Calculated properties

Formula & Case & Functional & Remark & Stable charge with the Fermi level at the VBM of amorphous HfO2 [e] & Stable charge with the Fermi level at the CBM of amorphous HfO2 [e] \\
\hline
oxygen interstitial close to the amorphous HfO$_2$/amorphous SiO$_2$ interface & 2.2 Å into the amorphous SiO2 from interface 2, bonded to 1 O + 1 Si at charge 0, bonded to 1 Hf + 1 Si at charge -2 & HSE06 & one site in one model; shallow levels aren't counted; includes a wider rearrangement of the stack & 0.00 & -2 \\
oxygen vacancy near the a-HfO$_2$/a-Al$_2$O$_3$ interface & z = 4.1 Å into a-HfO$_2$ (z = 0 at interface 2), bonding neighbors: 3 Hf & HSE06 & one site in one model; shallow levels aren't counted; a lower structure may be missing & 2 & 0.00 \\